With HSE06+D3(BJ), we obtain for an O vacancy near the interface of amorphous HfO2 on monolayer WSe2 (3.2 Å into the amorphous HfO2 from interface 1, at a site bonded to 3 Hf) (remark: one site in one model; the defect moves or rebonds away from this site; this method missed its lab check) an a_iso (177Hf, atom with the most spin, q = +1) of 413.0 MHz.